{"compound": "Nb2MnFe", "space_group": "Fm-3m", "method": "r2SCAN", "Nb 4d partial density of states at the Fermi level per eV per Nb atom": 0.58, "Mn 3d partial density of states at the Fermi level per eV per Mn atom": 0.54, "Fe 3d partial density of states at the Fermi level per eV per Fe atom": 0.56}
{"compound": "BaMg2Pd3", "space_group": "P6/mmm", "method": "r2SCAN", "enthalpy of formation [eV/atom]": -0.59}